Simulation summary

r2SCAN predicts that Au2YMg (P63/mmc) has an energy of formation of -0.83 eV/atom.

HSE06 gives Ti2CO (I41/amd) an energy of formation of -1.87 eV/atom.

HSE06 predicts that ZnGePAs (Cc) has an energy of formation of -0.26 eV/atom.

HSE06 gives CuGeP2 (I-42d) an energy of formation of -0.01 eV/atom.

SevenNet-0 (machine-learned potential) predicts that Cu3Au2 (I4/mmm) has an energy of formation of -0.01 eV/atom.

PBEsol predicts that Mg3Se2Te (Imm2) has an energy of formation of -1.07 eV/atom.

LDA gives HgBaKAs (F-43m) (remark: doubtful: it includes the strain energy of another functional's geometry) an energy of formation of -0.64 eV/atom.

HSE06 predicts that BiYK2S4 (P2/m) has an energy of formation of -1.48 eV/atom.

PET-OMat-S (machine-learned potential) gives Zn3HgSeS3 (Pmm2) an energy of formation of -0.61 eV/atom.

PET-OMat-S (machine-learned potential) gives Cu2CdSiSTe2Se (Cm) an energy of formation of -0.29 eV/atom.

AM05 predicts that MgBaSF2 (P4mm) has an energy of formation of -2.79 eV/atom.

HSE06 predicts that VNbP (P-62m) (remark: doubtful: it includes the strain energy of another functional's geometry) has an energy of formation of -1.05 eV/atom.

SevenNet-l3i5 (machine-learned potential) gives InGaNAs (Pm) an energy of formation of 0.03 eV/atom.

r²SCAN+D3(BJ) predicts that OsOI2 (Immm) has an energy of formation of -0.54 eV/atom.

LDA predicts that Au2Al2SSe3 (C2) has an energy of formation of -0.49 eV/atom.

PBEsol gives Hg4Cd3Se2Te5 (R3m) an energy of formation of -0.27 eV/atom.